Formula; System; Method; Remark; Result
a-InGaZnO (In:Ga:Zn = 10:1:1); Zn atom (bonded to 5 O at 2.01 to 2.44 Å), defect-free quenched configuration #6; LAK on r²SCAN geometries; "such values missed their lab check; a learned potential made the glass"; C_Q(⁶⁷Zn) -16.6 MHz
alpha-Al2O3; Va_Al-Si_Al associate, charge -1, spin 1/2, about C1 symmetry, nucleus: Si with 6 O at 1.75 to 1.88 Å, part of the defect, 7.92 Å from the atom with the most spin; PBEsol on HSE06 geometries; -; integrated spin magnetization in the atom's Voronoi volume 0.000 electrons
hydroxylated monoclinic HfO2(-111), with 2.3 terminal OH and 2.3 bridging OH per nm²; band of the antisymmetric C-H stretch of CH3 bonded to C (2 modes per cell) at the reacting site after the step O-H* + Si(nPr)Cl3 → O-Si(nPr)Cl2* + HCl, 1.3 nm² cell; rev-vdW-DF2; "not checked against measurements; the product may have lower forms"; I_IR per cell (E ⊥ surface) 1.2 km/mol
single C atom inserted into amorphous Ru72B28; single model, ground-state site, Ru neighbours (1.97, 2.00, 2.03, 2.03, 2.11 Å), ZPE not included; PBEsol on rescaled r²SCAN geometries; "not checked against measurements; a most stable site has a host atom moved to another place, and a lower one may have been missed; a learned potential made the glass"; E_sol per atom at the most stable site, diamond reference 0.43 eV
hexagonal GaN; Be_i-Fe_Ga associate, charge +2, spin 5/2, about Cs symmetry, nucleus: Ga with 4 N at 1.93 to 1.95 Å, 3.21 Å from the atom with the most spin, mean of 2 alike; PBEsol on HSE06 geometries; the isotropic part lacks core polarization; "⁶⁹Ga isotropic hyperfine coupling 10.6 MHz; ⁶⁹Ga anisotropic hyperfine parameter b (A∥ = a + 2b) 1.42 MHz"
(11-20) surface of α (corundum, R-3c) Ga2O3; in H2O at Δμ = -1.0 eV (reference: free H2O molecule at 0 K), lowest-γ termination found; r²SCAN+rVV10; this method missed its lab check; γ 1.15 J/m^2
HCHO adsorbed on Ru(0001) precovered with hexafluoroacetylacetonate at 1.3 per nm²; 1.59 nm² cell, hfac: hexafluoroacetylacetonate; rev-vdW-DF2; this method missed its lab check on clean surfaces; chemisorption or physisorption energy (negative if bound) -1.45 eV
cubic GaP; Pd_Ga defect, charge-state-specific ground-state geometry; HSE06 hybrid DFT; "the spin is unsure; not checked against measurements"; "Ω_rel at q = 0 -0.7 Å^3; rate of change of formation energy with (001) in-plane biaxial tensile strain at charge 0 4 meV/%; slope of defect formation energy vs. axial tensile strain, uniaxial stress in the [110] direction, q = 0 2 meV/%"
V_Ga near the interface of SiO2 on polar Al0.25Ga0.75N surfaces; IF 1, metal-face (0001) Al0.25Ga0.75N against SiO2, depth 3.2 Å in Al0.25Ga0.75N, NN: 4 N; HSE06 hybrid DFT; "one site in one model; this method missed its lab check"; disproportionation energy U_eff for 2 D^q → D^(q+1) + D^(q−1), q = -1 0.46 eV
protonolysis reaction TaI5(g) + HBr(g) → TaBrI4(g) + HI(g); -; PBE0-D3(BJ)//ωB97X-D3(BJ); the same calculation in ωB97M-V missed its lab check on transition metals' reaction enthalpies; enthalpy of reaction at 298 K -11.0 kJ mol⁻¹
amorphous indium zinc oxide with an atomic In:Zn ratio of 2:1; "In atom (bonded to 5 O and 1 H; to 6 O without the defect; 2.26 Å from the defect) at an O vacancy holding one H (charge -1; as H on metal; the missing O was bonded to 3 In and 1 Zn; nearest metals In at 1.8 Å, In at 2.3 Å, Zn at 2.7 Å, In at 3.7 Å and In at 3.8 Å)"; r2SCAN meta-GGA; "not checked against measurements; a learned potential made the glass; it may ionize in a larger cell; metals trap two of the electrons, and in HSE06 such forms are almost never as stable as charge +1; without the cell's charged background, about 0.2 eV higher per unit of positive charge; with the core hole its sign may differ"; "initial-state contribution to the In 1s binding energy shift from the average over In atoms in the defect-free film 0.67 eV; initial-state chemical shift of the In 1s XPS binding energy from the same atom's defect-free value 0.63 eV"
H adatom on W(100); -; transition-state theory on PBEsol with r²SCAN+rVV10's prefactor; the same calculation in r2SCAN+rVV10 missed its lab check on barriers; "Γ_hop per path in the second easiest direction at 25 °C 130000 s⁻¹; Γ_hop per path in the second easiest direction at 100 °C 6e+06 s⁻¹; Γ_hop per path in the second easiest direction at 250 °C 5e+08 s⁻¹; Γ_hop per path in the second easiest direction at 400 °C 6e+09 s⁻¹"
As2Se3 glass; reaction As-Se + H2 → As-H + H-Se of one molecule with one As-Se bond, one 2.42 Å bond taken as typical, in a 91° As–Se–As linkage with 3 Se on the attacked As and 2 As on the leaving-group Se, once the product has formed; r²SCAN+rVV10; "a learned potential made the glass; the attacked bond doesn't fully break"; "net charge on the attacked As by Bader partitioning 0.66 e; leaving Se Bader charge -0.02 e; QTAIM charge of the molecule's attacking H atom -0.25 e; Bader effective charge of the H atom that undergoes transfer 0.02 e"
single Co adatom on Cu(100) with Ge in a quarter of its top layer; -; transition-state theory on RPBE with r²SCAN+rVV10's prefactor; "not checked against measurements; the adatom is metastable, as it's lower once it enters or rearranges the surface; the added element's arrangement is assumed"; "surface-diffusion hop rate per path, lowest-barrier direction, 25 °C 5.7 s⁻¹; surface-diffusion hop rate per path, lowest-barrier direction, 100 °C 1400 s⁻¹; surface-diffusion hop rate per path, lowest-barrier direction, 250 °C 750000 s⁻¹; surface-diffusion hop rate per path, lowest-barrier direction, 400 °C 2.5e+07 s⁻¹"
low quartz (SiO2); Ag_Si defect, spin state with total moment 0 μB for defect charge -1 and 1 μB for defect charge -2; HSE06 hybrid DFT; "a lower electronic state was found; such values missed their lab check"; "relaxation energy in charge state -1, from the equilibrium geometry of charge state -2 1.17 eV; relaxation energy in charge state -2, from the equilibrium geometry of charge state -1 1.54 eV"
amorphous InGaZnO4 surface with 6.9 OH groups per nm²; "band of the umbrella of SiH3 bonded to O (mixed with the antisymmetric deformation of SiH3 bonded to O; one mode per cell) at the reacting site before the step O-H* + O-SiH3* → (O)2SiH2* + H2 (earlier: SiH3(NiPr2) binds at O-H and loses NiPr2 as HNiPr2), cell area 1.2 nm²"; r²SCAN+rVV10; "not checked against measurements; one small patch, and a learned potential made the glass"; I_IR per cell (E ⊥ surface) 21 km/mol
first transition state in the aqueous cleavage of the Si-N bond of Si(NH2)2F-N(SiH3)2 (a cluster model of silicon nitride) by HO2⁻ (keeping its O-O bond); "3 further explicit waters, etchant at 1 mol/L, associative path; at this point: Si-O forms and H transfer"; B3LYP-D4/C-PCM; -; "Si–N(leaving group) distance 1.744 Å; imaginary frequency magnitude 93 cm⁻¹; Si-O distance (forming bond) 2.294 Å; entering group–reaction centre–leaving group angle 86 degrees"
substitutional Mo on W sites at the (103)[010] symmetric tilt grain boundary of C11b-WSi2; area per solute atom of 1.00 nm²; r2SCAN meta-GGA; not checked against measurements; ΔE_seg for the lowest-energy segregation site, bulk WSi2 substitutional reference (negative = attractive) -0.03 eV
a-InGaZnO (In:Ga:Zn = 2:3:1); "O atom (neighbours Ga at 1.94 Å (which has 5 O), In at 2.07 Å (6 O), In at 2.16 Å (6 O); 3.02 Å from the defect) at interstitial H (charge -1; as H on metal; nearest metals In at 1.8 Å, Ga at 1.9 Å, In at 2.5 Å, Zn at 2.6 Å and In at 3.2 Å)"; HSE06 on r²SCAN geometries; "such values missed their lab check; a learned potential made the glass; usually not the lowest form at this charge"; "¹⁷O quadrupolar coupling constant C_Q 2.93 MHz; asymmetry parameter η of the electric field gradient tensor 0.55"
gas-phase reaction CH3C(CH3)NCHCH2 → CH3C(CH2)NCHCH2 + H; -; a collision-limit estimate on ωB97M-V//PBE0-D3(BJ) with Lindemann falloff; not checked against measurements; log k upper limit (base 10, k in s⁻¹) at 300 °C and 100 Pa N2 -16.3
unpassivated TaC(100) surface; etch step XeF2(g) → 2 F (each on 1 Ta) + Xe (on 1 Ta) (XeF2 breaking its Xe-F bond), 1.29 nm² surface cell; rev-vdW-DF2//r²SCAN+rVV10; not checked against measurements; ΔE from the separated reactants to the product -7.31 eV
zincblende GaAs; Va_Ga-B_Ga associate, charge 0, spin 3/2, about Cs symmetry, nucleus: As with 4 Ga at 2.45 to 2.47 Å, 8.35 Å from the atom with the most spin; HSE06 hybrid DFT; "the ground state is unsure; the isotropic part lacks core polarization; in a test radical the isotropic part was over 25% off the all-electron value"; "smallest-magnitude principal value of the ⁷⁵As hyperfine tensor 4.59 MHz; arsenic-75 hyperfine tensor eigenvalue with the middle absolute value 5.00 MHz; largest-magnitude principal value of the ⁷⁵As hyperfine tensor 20.3 MHz"
MoHCl3 + AlH3 → MoH2Cl2 + AlH2Cl (gas-phase ligand exchange); -; CCSD(T)//ωB97X-D3(BJ); not checked against measurements; enthalpy of reaction at 298 K -18.3 kJ mol⁻¹
amorphous gallium zinc oxide with an atomic Ga:Zn ratio of 2:1; "Ga atom (bonded to 4 O; 3.64 Å from the defect) at interstitial H (charge +1; as a hydroxyl; nearest metals Ga at 2.3 Å, Zn at 2.4 Å, Ga at 2.5 Å, Ga at 2.5 Å and Zn at 2.6 Å)"; LAK on r²SCAN geometries; "such values missed their lab check; a learned potential made the glass"; ⁷¹Ga QCC (C_Q) -15.9 MHz